DFT results

- NaRh₃B (sodium rhodium boride) (P6/mmm, hexagonal), in the NaPt₃B lattice: PBEsol+DMFT largest paramagnetic-state d-shell local moment at long times 0.174 Bohr magnetons, maximum equal-time d-shell moment 1.255 Bohr magnetons, quasiparticle mass enhancement 1/Z 1.281
- Ca₂AlO₄ (calcium aluminum oxide) (I4/mmm, tetragonal): RPA@r²SCAN E_f -2.96 eV atom⁻¹
- PtPd (Pmmn): vdW-DF2 average DOS within approximately ±0.2 eV of the Fermi level 1.968 states/eV per atom, average Fermi velocity 2.577 10⁵ m/s, directionally averaged bare plasma frequency 6.440 eV, direction-averaged ρλ 5.174 10⁻¹⁶ Ω m²
- PbGeO₄ (P-42₁m, tetragonal): PBEsol frequency of the lowest Γ-point optical mode (negative values denote imaginary frequencies) 73.52 cm^-1